First-principles data

SG4 gives As2 Ba1 Mg1 Sr1 [Cmc2<sub>1</sub>] a hole effective mass (harmonic mean over directions) of 0.423 m₀, a polycrystalline shear modulus in the Voigt-Reuss-Hill approximation of 24.66 GPa, a Young's modulus (Voigt–Reuss–Hill average) of 61.31 GPa, a ν (Hill average) of 0.243 and an aggregate compressional wave velocity V<sub>P</sub> of 4.028 km/s.
RS-DDH predicts that SiCl3 [R-3] (at 2 GPa) has a calculated energy band gap of 7.7 eV.
DFT-PBEsol predicts that Ag1 Ba1 Cu1 Sr1 [F-43m] (remark: without LO-TO splitting) has a top zone-centre optical mode of 107 cm^-1.
DFT-HSE06 gives Mg1 S6 Sr5 [C2/m] (remark: without LO-TO splitting) a top zone-centre optical mode of 265 cm^-1.